| Formula | Case | Method | Remark | Energy of the solute at its most stable segregation site minus that on a substitutional site in bulk RhAl [eV] |
|---|---|---|---|---|
| substitutional Zr at the Rh site of the Σ5 (310)[001] symmetric tilt grain boundary in CsCl-type RhAl | one solute atom per 0.84 nm² | DFT-PBEsol | not checked against measurements | -2.56 |